| Compound | Case | Method | Al–O(ligand) distance (mean) [Å] | Mean Al–O(water) bond distance [Å] | no. of H-bonds donated to outer H₂O | Number of H-bonds accepted from outer-shell waters |
|---|---|---|---|---|---|---|
| aqueous [Al(H$_3$SiO$_4$)$_2$(H$_2$O)$_4$]⁺ ion | octahedral, singlet, ligand bound by 2 O, protonated at O ×6; ligand, in any protonation state: silicate | B3LYP-D4/C-PCM with 12 explicit outer waters | 1.808 | 1.974 | 9 | 5 |